First-principles data

Within optB86b-vdW on r2SCAN geometries, Fe diffusion by exchange with a vacancy in Mo3Si (Pm-3n, No. 223) (occupying the Mo lattice site, associated with a missing Mo atom) (remark: the same calculation in r2SCAN missed its lab check; an upper bound) is found to have an activation energy of diffusion at a fixed vacancy concentration of 2.00 eV.
Within PBEsol on r2SCAN geometries, K diffusion by exchange with a vacancy in IrAl (Pm-3m, No. 221) (occupying the Ir lattice site, associated with a missing Ir atom) (remark: the same calculation in r2SCAN missed its lab check; an upper bound) is found to have an activation energy of diffusion at a fixed vacancy concentration of 4.51 eV.
Within PBEsol on r2SCAN geometries, Sb migration by the vacancy mechanism in TiSi (Pnma) (on Si's site, paired with a vacancy of Si, axes b < c < a) (remark: the same calculation in r2SCAN missed its lab check) is found to have an activation energy of diffusion at a fixed vacancy concentration of 2.94 eV.
Sb diffusion by exchange with a vacancy in W2C (P-31m, No. 162) (occupying the W lattice site, associated with a missing W atom) was studied in r2SCAN meta-GGA (remark: this method missed its lab check), where its activation energy of diffusion at a fixed vacancy concentration equals 1.85 eV.
Within r2SCAN meta-GGA, Rh diffusion by exchange with a vacancy in NbSi2 (P6222, No. 180) (occupying the Si lattice site, associated with a missing Si atom) (remark: this method missed its lab check) is found to have an activation energy of diffusion at a fixed vacancy concentration of 0.48 eV.
Within r2SCAN meta-GGA, Li diffusion by exchange with a vacancy in Ni2Al3 (P-3m1, No. 164) (occupying the Al lattice site, associated with a missing Al atom) (remark: this method missed its lab check; an upper bound) is found to have an activation energy of diffusion at a fixed vacancy concentration of 0.82 eV.
Within RPBE on r2SCAN geometries, Nb diffusion by exchange with a vacancy in RhAl (Pm-3m, No. 221) (occupying the Al lattice site, associated with a missing Al atom) (remark: the same calculation in r2SCAN missed its lab check) is found to have an activation energy of diffusion at a fixed vacancy concentration of 2.61 eV.
Within r2SCAN meta-GGA, Co diffusion by exchange with a vacancy in IrSi (Pnma, No. 62) (at a Si lattice site with a paired Si vacancy, cell axes ordered b < a < c) (remark: this method missed its lab check; an upper bound) is found to have an activation energy of diffusion at a fixed vacancy concentration of 0.51 eV.
La migration by the vacancy mechanism in TaC (Fm-3m) (on Ta's site, paired with a vacancy of Ta) was studied in optB86b-vdW on r2SCAN geometries (remark: the same calculation in r2SCAN missed its lab check), where its activation energy of diffusion at a fixed vacancy concentration equals 5.02 eV.
Within RPBE on r2SCAN geometries, Pd diffusion by exchange with a vacancy in Ti2AlN (P63/mmc, No. 194) (occupying the Al lattice site, associated with a missing Al atom) (remark: the same calculation in r2SCAN missed its lab check) is found to have an activation energy of diffusion at a fixed vacancy concentration of 0.79 eV.
Within optB86b-vdW on r2SCAN geometries, Nb migration by the vacancy mechanism in MoN (Pnma) (on Mo's site, paired with a vacancy of Mo, axes b < c < a) (remark: the same calculation in r2SCAN missed its lab check; the perfect host can distort, which makes this less sure) is found to have an activation energy of diffusion at a fixed vacancy concentration of 2.95 eV.
Within PBEsol on r2SCAN geometries, Be diffusion by exchange with a vacancy in RuAl (Pm-3m, No. 221) (occupying the Al lattice site, associated with a missing Al atom) (remark: the same calculation in r2SCAN missed its lab check; an upper bound; the vacancy wasn't relaxed in its final electronic state) is found to have an activation energy of diffusion at a fixed vacancy concentration of 3.06 eV.
Fe migration by the vacancy mechanism in TaB2 (P6/mmm) (on Ta's site, paired with a vacancy of Ta) was studied in r2SCAN meta-GGA (remark: this method missed its lab check; the ideal crystal is unstable in this method; an upper bound), where its activation energy of diffusion at a fixed vacancy concentration equals 4.94 eV.
K diffusion by exchange with a vacancy in NiAl (Pm-3m, No. 221) (occupying the Al lattice site, associated with a missing Al atom) was studied in PBEsol on r2SCAN geometries (remark: the same calculation in r2SCAN missed its lab check), where its activation energy of diffusion at a fixed vacancy concentration equals 1.58 eV.
Within PBEsol on r2SCAN geometries, Os diffusion by exchange with a vacancy in RuSi (Pm-3m, No. 221) (occupying the Ru lattice site, associated with a missing Ru atom) (remark: the same calculation in r2SCAN missed its lab check; sensitive to the numerical settings) is found to have an activation energy of diffusion at a fixed vacancy concentration of 4.54 eV.
Cd migration by the vacancy mechanism in TaN (P-6m2) (on Ta's site, paired with a vacancy of Ta) was studied in r2SCAN meta-GGA (remark: this method missed its lab check), where its activation energy of diffusion at a fixed vacancy concentration equals 2.94 eV.